Calculated properties

formula  space group  case  theory  remark  result
gas-phase Ta(ethenyl)Cl₄ → TaCl₄ + C₂H₃  -  -  CCSD(T)//ωB97X-D3(BJ)  not checked against measurements  D_0 2.74 eV
decomposition of CH₃CH(CH₃)OH* to CH₃CH(CH₃)O* + H* over Ru(0001) in the presence of coadsorbed cyclopentadienyl (Cp) at 1.9 nm⁻²  -  lateral cell area: 1.59 nm²  r2SCAN+rVV10//rev-vdW-DF2  the same calculation in rev-vdW-DF2 missed its lab check on clean surfaces' barriers; any barrier to entering the layer is left out  E_TS relative to the gas-phase reactant -0.26 eV
reaction SiH3CH3* → CH3* + SiH3* on Ru/Si-terminated CsCl-type RuSi(110) precovered with 7.2 Cl per nm²  -  lateral cell area: 0.97 nm²  optB88-vdW//rev-vdW-DF2  not checked against measurements; the layer rearranges into a higher form than its reference, and a lower one may exist; the surface itself rearranges  reaction energy relative to isolated adsorbed species, without coadsorbate interactions 0.42 eV
cubic InSb (indium antimonide)  F4̄3m  under (111)[1̄1̄2] shear, all other stress components relaxed  DFT-r2SCAN  -  strain along the plane normal under 21% shear 1.2 %; strain along the plane normal under 24.5% shear 1.6 %; strain along the plane normal under 28% shear 1.9 %; strain along the plane normal under 31.5% shear 2.0 %; strain along the plane normal under 35% shear 1.5 %
amorphous In-Ga-Zn oxide (In:Ga:Zn = 1:2:1)  -  O atom (neighbours Ga at 1.83 Å (which has 3 O), Ga at 1.85 Å (5 O), Ga at 1.89 Å (5 O); 2.56 Å from the defect) at an O vacancy holding two H (charge 0; as two H on metals; the missing O was bonded to 2 Ga and 1 Zn; nearest metals Zn at 1.7 Å, Ga at 1.9 Å, Ga at 2.1 Å, Ga at 3.1 Å and Zn at 3.3 Å)  HSE06 on r2SCAN geometries  such values missed their lab check; a learned potential made the glass  C_Q(¹⁷O) 5.14 MHz; EFG asymmetry parameter η 0.37
product complex of the gas-phase ligand exchange Ir(acac)(cod) + TiCl4 → Ir(cod)Cl + Ti(acac)Cl3  -  singlet; acac: acetylacetonate, cod: 1,5-cyclooctadiene  ωB97X-D3(BJ)  -  distance between the Ti and O atoms that become bonded in the reaction 1.89 Å; Ti-O Mayer bond order (bond formed by the reaction) 1.27
an N vacancy near the interface of pseudomorphic Al0.5Ga0.5N on GaN(0001)  -  6.1 Å into the Al0.5Ga0.5N from interface 1, the Ga face, (0001), of GaN against Al0.5Ga0.5N, at a site bonded to 2 Al + 2 Ga  DFT-HSE06  one site in one model  total spin magnetization in charge state 0 1 μB; closest Al···Ga approach across the vacancy at charge state 0 2.96 Å; maximum on-site spin moment from Hirshfeld partitioning, on Ga, charge state 0 0.25 μB
amorphous In-Ga-Zn-O (In:Ga:Zn = 10:1:1)  -  O atom (bonded to 4 In; 3.36 Å from the defect) at interstitial H (charge +1; as a hydroxyl; nearest metals In at 2.4 Å, In at 2.6 Å, In at 2.7 Å, In at 2.8 Å and In at 3.1 Å)  HSE06 on r2SCAN geometries  such values missed their lab check; a learned potential made the glass; the sign means little, as η is near 1  C_Q(¹⁷O) 2.96 MHz
amorphous SiO2 with 4.1 OH per nm²  -  reaction O-H* + O-Cu(dmap)* → (O)2Cu* + Hdmap (later ligand exchange; following O-H* + Cu(dmap)2 → O-Cu(dmap)* + Hdmap; the grafted Cu is bonded to one O of the surface; dmap = 1-dimethylamino-2-propoxo), 1.45 nm² cell  transition-state theory on HSE06-D3(BJ)//r2SCAN+rVV10 with a ωB97M-V cluster correction  r2SCAN+rVV10 missed its lab check on barriers; may be largely strain; one patch of a glass that a learned potential made; the products lie above the transition state  log10 of the rate constant in s⁻¹ from the start of the path at 100 °C 10.5; log10 of the rate constant in s⁻¹ from the start of the path at 200 °C 11.0; log10 of the rate constant in s⁻¹ from the start of the path at 300 °C 11.4; log10 of the rate constant in s⁻¹ from the start of the path at 400 °C 11.6
clean m-HfO₂(001)  -  C atom (bonded to 3 H and Si; one of 5 alike) of intact adsorbed SiMe3(NHSiMe3), 0.95 nm⁻² coverage  r2SCAN on r2SCAN+rVV10 geometries  the surface is metastable, as it has a lower form; at best metastable, as a reacted form is lower; a bond of the surface opens  C Bader charge (ground state) -0.73 e; Bader charge of C with the core hole (hole charge included) -1.38 e; number of electrons gained by the adsorbate on core-hole formation from Bader analysis, which overestimates the charge transfer 0.10; initial-state C 1s CLS range over like atoms (max − min) 0.48 eV
dissociation of adsorbed SiH₂I₂ into adsorbed SiH₂I and I on CO-precovered Ni/Si-terminated NiSi(111) (8.6 CO/nm²)  -  lateral cell area: 1.16 nm²  rev-vdW-DF2  not checked against measurements; the surface itself rearranges; it may split as it lands; the layer rearranges into a higher form than its reference, and a lower one may exist  reaction energy relative to isolated adsorbed species, without coadsorbate interactions -0.42 eV
rutile germanium dioxide  P4₂/mnm  Zn replacing Ge, charge -1, spin 1/2, about D2h symmetry, nucleus: O with 2 Ge at 1.80 Å and 1 Zn at 2.02 Å, 2.02 Å from the atom with the most spin, mean of 2 alike  r2SCAN on HSE06 geometries  -  ¹⁷O quadrupole coupling constant 6.87 MHz; ∫(ρ↑ − ρ↓) dV over the atom's Voronoi cell -0.003 electrons
amorphous In-Ga-Zn-O (In:Ga:Zn = 2:3:1)  -  O atom (of a hydroxyl; neighbours Ga at 1.97 Å (which has 5 O), Ga at 1.97 Å (5 O); H at 0.974 Å; 0.97 Å from the defect) at interstitial H (charge +1; as a hydroxyl; nearest metals Ga at 2.4 Å, Ga at 2.5 Å, Ga at 2.9 Å, Ga at 2.9 Å and In at 3.4 Å)  DFT-r2SCAN  not checked against measurements; a learned potential made the glass; without the cell's charged background, about 0.2 eV higher per unit of positive charge; with the core hole its sign may differ  O 1s binding energy shift without final-state effects, relative to the O average in the defect-free film 0.78 eV; ΔE_B(O 1s, initial state) with respect to the same site in the defect-free cell 0.66 eV
regular Ga–O bond near the Al₂O₃/In₀.₅Ga₀.₅As(110) interface  -  0.0 Å into the amorphous Al2O3 from interface 1, the upper (110) face of In0.5Ga0.5As against Al2O3, total charge 0, reaction: Ga-O + H2 → Ga-H + H-O  r2SCAN+rVV10  one path at one site in one model; not checked against measurements  barrier for the forward reaction 0.61 eV; reverse activation energy 0.27 eV; energy of the final state relative to the initial state 0.34 eV
reaction Cu(P(CH3)3)(acac)* → Cu(acac)* + P(CH3)3* on Al-terminated θ-CuAl2(001) precovered with 16.4 H per nm²  -  1.83 nm² cell, acac: acetylacetonate  harmonic transition-state theory on rev-vdW-DF2  this method missed its lab check on clean surfaces' barriers; the saddle has no imaginary mode on a rigid slab; the surface itself rearranges; the layer rearranges into a higher form than its reference, and a lower one may exist; may include a further rebuilding of the surface; may be too fast, as any rise to the separated fragments isn't counted  base-10 logarithm of the reaction probability per incident gas molecule at 300 °C, if not blocked by the layer -0.1
gas-phase oxidative addition RhCp(CO) + GeH4 → RhH(GeH3)Cp(CO)  -  -  ωB97M-V//ωB97X-D3(BJ)  this method missed its lab check on transition metals' reaction enthalpies  H(products) − H(reactants) at 298 K -201.0 kJ/mol; ΔG_r at 1 bar and 100 °C -144.5 kJ/mol; ΔG_r at 1 bar and 200 °C -129.0 kJ/mol; ΔG_r at 1 bar and 300 °C -113.5 kJ/mol; ΔG_r at 1 bar and 400 °C -98.2 kJ/mol